Calculated properties

[r2SCAN+rVV10] TiO2(101) (anatase, clean surface), surface Ti atom (bonded to 5 O, and to C of the adsorbate; 0.4 Å below the adsorbate-free surface's top heavy atom; one of 2 alike) beside the adsorbed product of the step AlMe2* → AlMe* + Me* (earlier: AlMe3 monomer dissociates at its bond to Me), 0.86 nm⁻² coverage (remark: the product may have lower forms): min. Ti-O bond distance = 1.82 angstrom, max. Ti-O bond distance = 2.26 angstrom, Ti–C bond length to the adsorbate = 2.07 angstrom